First-principles data

r2SCAN+rVV10 predicts that HgAsP3 (P3m1) has a shear modulus of elasticity of 18 GPa and a Young's modulus of 46 GPa.
DFT (r2SCAN) gives Ti2B2C (Cmcm) a net spin moment of 0.0 μB/atom.